DFT results

gaseous CrF3, name: chromium trifluoride by ωB97M-V//ωB97X-D3(BJ) => Cr 3d share of the extra electron's orbital in the relaxed anion 69 %, F 2p share of the extra electron's orbital in the relaxed anion 25 %, share of the extra electron's orbital in the relaxed anion that lies outside the free atoms' occupied shells 5 %, root-mean-square radius of the extra electron's orbital in the relaxed anion 1.2 Å
the reaction SiBr2Cl2* → SiBr2Cl* + Cl* on Si-terminated tetragonal MoSi2(112) by harmonic transition-state theory on RPBE//rev-vdW-DF2 (remark: the reactant is unbound in this method, so this means little) => log10 of the forward rate constant in s⁻¹ (200 °C) 4.8, log10 of the forward rate constant in s⁻¹ (300 °C) 6.4, log10 of the forward rate constant in s⁻¹ (400 °C) 7.5
antiparallel bilayer of MoS2 in AbA CbC stacking, stacking listed bottom to top, anions in uppercase by optB86b-vdW (remark: not checked against measurements) => interlayer shear mode of rigid layers 16.9 cm-1, interlayer breathing mode of rigid layers 33.7 cm-1
glassy HfSiO4, reaction Hf-O + NH3 → Hf-NH2 + H-O of one molecule with one Hf-O bond, one bond selected for low TS and product energies, r = 1.97 Å, CN(attacked Hf) = 6 O, CN(leaving O) = 2 Hf, angle at the leaving atom 107° by rev-vdW-DF2 on r2SCAN+rVV10 geometries (remark: not checked against measurements; a learned potential made the glass; other bonds change too; the search is unsure in glasses with a metal) => energy of the molecule beside the bond before it reacts (relative to the free gas and the empty glass) -1.51 eV
neutral H atom interacting with a neutral Te atom in vacuum, lowest electronic state found, relative to the separated-atom limit by scalar-relativistic CCSD(T) (remark: not checked against measurements) => interaction energy (0.6 Å apart) 73.04 eV, interaction energy (0.7 Å apart) 44.68 eV, interaction energy (0.8 Å apart) 27.13 eV, interaction energy (0.9 Å apart) 15.81 eV, interaction energy (1 Å apart) 8.457 eV, interaction energy (1.1 Å apart) 3.727 eV
amorphous Al2O3 film surface with an areal OH density of 7.2/nm², reaction O-[C4H12NSi]* + HfCl4 → O-HfCl3* + [C4H12NSi]Cl at a full inhibitor layer of bis(dimethylamino)dimethylsilane (bound by SiMe2(NMe2)2 + H* → SiC4H12N* + C2H7N; 1.8 per nm²), at a gas pressure of 10 Pa, in a 1.11 nm² simulation cell by transition-state theory on r2SCAN+rVV10 (remark: not checked against measurements; an unconfirmed saddle; one patch of a glass that a learned potential made; the slab has a lower form; with estimated vibrations) => log10 of the prefactor of the reaction from the adsorbed state in s⁻¹ (250 °C) 13.1, log10 of the rate constant of the reaction from the adsorbed state in s⁻¹ (250 °C) -7.4
InGaZnO4 (R3m) containing 3.1×10²¹ cm⁻³ of Ce_Ga defects (25% of Ga sites), crystalline, separate Ga and Zn layers, periodic dopants (q = 0), undoped r2SCAN cell, w/o SOC by TASK on r2SCAN geometries (remark: not checked against measurements; dopant states pin the Fermi level, so the carrier count is an estimate) => mean energy of the third-lowest minority-spin Ce f level in the conduction band (above the valence band edge) 6.08 eV, bottom of the third-lowest minority-spin Ce f level in the conduction band (above the valence band edge) 5.83 eV, top of the third-lowest minority-spin Ce f level in the conduction band (above the valence band edge) 6.70 eV, filling of the third-lowest minority-spin Ce f level in the conduction band 0.0 %, share on Ce of the third-lowest minority-spin Ce f level in the conduction band 47 %
zinc-blende carborundum, Ni_Si defect, μ_tot(q = +1) = 1 μB, μ_tot(q = 0) = 2 μB by hybrid DFT (HSE06) => transition level above valence band (+1/0) 0.50 eV, transition level below conduction band (+1/0) 1.73 eV
[Au(C2O4)(H2O)]- (solvent: water), linear, singlet, ligand bound by 1 carboxyl O; ligand, in any protonation state: oxalate by B3LYP-D4/C-PCM with no outer waters => highest harmonic wavenumber 3778 cm-1
gas-phase reaction WOI3 → WI3 + O by optB88-vdW//PBE0-D3(BJ) (remark: not checked against measurements) => reaction enthalpy at 298 K 736.8 kJ/mol
N_O defect in a-In-Ga-Zn-O with a cation ratio of In:Ga:Zn = 1:1:2, O site with Zn–O bonds of 1.98 and 2.13 Å and In–O bonds of 2.11 and 2.21 Å before substitution by DFT (r2SCAN) (remark: a learned potential made the glass; not checked against measurements, and a related check on crystals missed; a single hole may be bound too weakly; one site in one model) => transition level below conduction band (+1/0) 0.65 eV, transition level below conduction band (0/-1) 0.72 eV, transition level above valence band (+1/0) 0.64 eV, transition level above valence band (0/-1) 0.57 eV
wurtzite Zn0.67Mg0.33O with Sc on 4.17% of the cation sites and compensating vacancies on 2.08% of the cation sites, stress-free, one quasi-random Zn29Mg16Sc2O48 cell, single domain by DFT (LDA) (remark: the same calculation in r2SCAN+rVV10 missed its lab check) => piezoelectric constant d31 -9.5 pm/V, piezoelectric constant d15 -10.1 pm/V
amorphous In-Ga oxide (In:Ga = 1:1), O atom (bonded to 1 In and 2 Ga; 2.74 Å from the defect) (the higher in coupling of 2 such) at an O vacancy (charge 0; the missing O was bonded to 1 In and 2 Ga; nearest metals Ga at 1.5 Å, Ga at 1.6 Å, In at 2.3 Å, In at 3.5 Å and Ga at 3.6 Å) by LAK on r2SCAN geometries (remark: such values missed their lab check; a learned potential made the glass; includes a lasting rearrangement of the glass) => quadrupole coupling C_Q of ¹⁷O 5.42 MHz
polar orthorhombic (Pca21) HfO2 with La on 6.25% of the cation sites and F on 3.12% of the anion sites, mechanically free, single Hf30La2O62F2 SQS, monodomain, long axis as 1, polarization as 3, sign of P taken from the fluorite reference by DFT (PBEsol) (remark: not checked against measurements) => elastic constant C11 347 GPa, elastic constant C22 377 GPa, elastic constant C33 371 GPa, elastic constant C23 133 GPa, elastic constant C13 112 GPa, elastic constant C12 144 GPa
non-crystalline Ga2O3, O atom (bonded to 4 Ga; 3.28 Å from the defect) at an O vacancy (charge +2; the missing O was bonded to 4 Ga; nearest metals Ga at 2.1 Å, Ga at 2.2 Å, Ga at 2.3 Å, Ga at 2.4 Å and Ga at 3.3 Å) by LAK on r2SCAN geometries (remark: such values missed their lab check; a learned potential made the glass) => quadrupole coupling C_Q of ¹⁷O -1.31 MHz
a-Si:H with 10 at.% H (H12Si108 model), reaction Si-Si + H2 → Si-H + H-Si of one molecule with one Si-Si bond, representative site, bond length 2.36 Å, first shell of attacked Si: 4 Si, first shell of leaving Si: 4 Si at 88°, 102°, 111° to the bond by rev-vdW-DF2 on r2SCAN+rVV10 geometries (remark: barely checked against measurements; a learned potential made the glass; other bonds change too; probably about 0.2 eV too low, to judge by coupled cluster on molecules) => activation barrier (from the molecule's lowest state beside the bond) 1.47 eV